Simulation summary

AsCF7O (Cm, No. 8), element: C, hole: whole / r2SCAN, with a whole hole / position of the first maximum in the first derivative of the full-core-hole C K-edge XAS spectrum 290.4 eV / position of the lowest-energy peak in the carbon K-edge X-ray absorption spectrum calculated with a full 1s core hole 290.7 eV / C K-edge XANES first-peak cross section (full core hole) 10.643 Mb / C K-edge XAS energy at maximum intensity, E_max (FCH) 290.7 eV